Simulation summary

1. NiPtAl [I4mm]: GGA-PBEsol formation energy -0.64 eV/atom
2. Ag2AlInTe4 [I-4]: GGA-PBEsol formation energy -0.26 eV/atom
3. MoTaW2 [P4/mmm]: PBE+rVV10L formation energy -0.08 eV/atom
4. Nb2WCN2 [P3m1]: GGA-PBE formation energy -0.78 eV/atom
5. CdS [P63/mmc]: PET-OMat-S (machine-learned potential) formation energy -0.47 eV/atom [expt.: CdS (greenockite, P63mc): formation enthalpy -161.9 kJ/mol, or -0.839 eV/atom (298.15 K)]
6. TaPt2Al [P4/mmm]: LDA formation energy -0.85 eV/atom
7. AlNbCP [P3m1]: AM05 formation energy -0.06 eV/atom
8. TiSi2C3 [I-4m2]: PET-OMat-S (machine-learned potential) formation energy -0.12 eV/atom